As measured, Cu2ZnSiSe4 (Pmn21) has a density of 5.25 g/cm³ (orthorhombic wurtz-stannite, calculated from X-ray cell). According to GGA-PBEsol, Cu2ZnSiSe4 (Pmn21) has a density of 5.38 g/cm3 and a decomposition energy (negative if stable) of 5 meV per atom.
At the r²SCAN level, R-niobium pentoxide (C2/m) shows a B0 of 159 GPa.
At the r²SCAN level, RhTaO4 (I41md) shows an atomic volume of 11 Å^3/atom.
At the r²SCAN level, Rb2Ir3O8 (C2/m) shows a density of 6.95 g/cm3, a decomposition energy (negative if stable) of 5 meV per atom and a cohesive energy of 4.62 eV per atom.
According to r²SCAN, Sm2MgSe4 (Fd-3m) has a density of 5.17 g/cm3 and a decomposition energy (negative if stable) of 37 meV per atom.
At the r²SCAN level, interstitial B in Y3Zn7Ga4 (C2/m) shows a volume occupied by a single inserted B atom of 13.2 Å³ and a net cell magnetic moment change ΔM for one added B atom of 0.00 μB.
According to r2SCAN+U, Cu16Cd7NiO32 (I-4) has a formation energy per atom of -0.8 eV per atom.
At the HSE06 level, Sr4SiN4 (P-1) shows a calculated band-gap energy of 2.0 eV.
According to r2SCAN+rVV10, BaCaBi3 (Pnna) has an elongation of the equilibrium morphology of 1.02, an equilibrium morphology flatness of 1, an area fraction of the dominant facet family in the Wulff shape of 22 %, a surface energy weighted by Wulff facet area fractions of 0.556 J/m², a formation energy E_f of 5 nm NPs of -0.698 eV per atom and a sphericity of the Wulff shape of 0.94.
At the r²SCAN level, LaMg3Ag2 (P6/mmm) shows a density of 5.09 g/cm3, a decomposition energy (negative if stable) of -2 meV per atom, a cohesive energy of 2.70 eV per atom and a total density of states (TDOS) at EF of 0.63 per eV per atom.
At the r2SCAN+rVV10 level, 2H-VS2 (P63/mmc) shows a total magnetic moment per atom of 0.0 μ_B/atom.
At the r²SCAN level, Sr3LaV3O10 (P4/mmm) shows a formation energy per atom of -3.1 eV per atom.